Q: What does optB88-vdW//rev-vdW-DF2 give for Ni(acac)2 adsorbed on Al/Ni-terminated NiAl(110) precovered with 7.3 CH3 per nm² (1.64 nm² cell, acac: acetylacetonate) (remark: the same calculation in rev-vdW-DF2 missed its lab check on clean surfaces; it binds differently on the clean surface)?
A: The adsorption energy difference from the bare surface (positive if weaker) is 0.90 eV.

Task: estimate the RPBE//rev-vdW-DF2 result for H₂ adsorbed on the Mo(110) surface precovered with 3.6 × 10^14 Br atoms/cm² (supercell area of 1.12 nm²) (remark: the same calculation in rev-vdW-DF2 missed its lab check on clean surfaces; it may split as it lands).
Answer: adsorption energy difference from the bare surface (positive if weaker) 0.06 eV

Task: estimate the r2SCAN+rVV10//rev-vdW-DF2 result for the H adatom on Cp-covered Rh(111) (2.5 Cp nm⁻²) (supercell area of 1.57 nm²) (remark: the same calculation in rev-vdW-DF2 missed its lab check on clean surfaces; the slab's lower magnetic state isn't used; the clean surface's cell may differ in width).
Answer: adsorption energy difference from the bare surface (positive if weaker) 0.07 eV

Q: What does rev-vdW-DF2 give for CH3CH2I adsorbed on Ru(0001) precovered with 1.9 (EtCp) per nm² (1.59 nm² cell) (remark: this method missed its lab check on clean surfaces; the clean surface's cell may differ in width)?
A: The adsorption energy difference from the bare surface (positive if weaker) is 0.20 eV.

Q: What does rev-vdW-DF2 give for SiHI₂ on Si-terminated tetragonal MoSi₂(112) at an initial Si adatom coverage of 16.9 × 10¹⁴ cm⁻² (supercell area of 1.24 nm²) (remark: this method missed its lab check on clean surfaces; the surface itself rearranges; the layer rearranges into a lower form than its reference; an adsorbed state may be short-lived; the layer has a lower arrangement that the search missed)?
A: The adsorption energy difference from the bare surface (positive if weaker) is -0.02 eV.

Q: What does r2SCAN+rVV10//rev-vdW-DF2 give for dmap adsorbed on Al-terminated θ-CuAl2(001) precovered with 2.7 dmap per nm² (1.83 nm² cell, dmap: 1-dimethylamino-2-propoxide) (remark: the same calculation in rev-vdW-DF2 missed its lab check on clean surfaces; the surface itself rearranges; the layer rearranges into a higher form than its reference, and a lower one may exist; the search may have missed a lower arrangement of the layer; the clean surface's cell may differ in width)?
A: The adsorption energy difference from the bare surface (positive if weaker) is 2.17 eV.

Task: estimate the optB88-vdW//rev-vdW-DF2 result for Cl/CoSi(100) (Co/Si termination, Si precoverage 16.6 nm⁻²) (supercell area of 1.56 nm²) (remark: the same calculation in rev-vdW-DF2 missed its lab check on clean surfaces; the surface itself rearranges; the layer rearranges into a lower form than its reference; the clean surface's cell may differ in width).
Answer: adsorption energy difference from the bare surface (positive if weaker) -1.24 eV

Q: What does RPBE//rev-vdW-DF2 give for Co(iPr-amd)2 adsorbed on Si-terminated CoSi2(111) precovered with 5.4 Cl per nm² (1.49 nm² cell, iPr-amd: N,N'-diisopropylacetamidinate) (remark: the same calculation in rev-vdW-DF2 missed its lab check on clean surfaces; includes a transfer of charge that depends on the cell, and is probably overstated; may be bound too weakly, as this method favours another spin; it binds differently on the clean surface)?
A: The adsorption energy difference from the bare surface (positive if weaker) is -1.35 eV.

Q: What does rev-vdW-DF2 give for hydrogen adatom on oxygen-precovered iridium (111) (5.0 × 10¹⁴ O atoms/cm²) (supercell area of 1.61 nm²) (remark: this method missed its lab check on clean surfaces; the clean surface's cell may differ in width)?
A: The adsorption energy difference from the bare surface (positive if weaker) is 0.10 eV.

Q: What does optB88-vdW//rev-vdW-DF2 give for SiH₄* on acac-precovered NiSi(111) (mixed Ni–Si termination, 1.9 acac ligands/nm²) (1.54 nm² cell, acac: acetylacetonate) (remark: the same calculation in rev-vdW-DF2 missed its lab check on clean surfaces; the clean surface's cell may differ in width)?
A: The adsorption energy difference from the bare surface (positive if weaker) is -0.08 eV.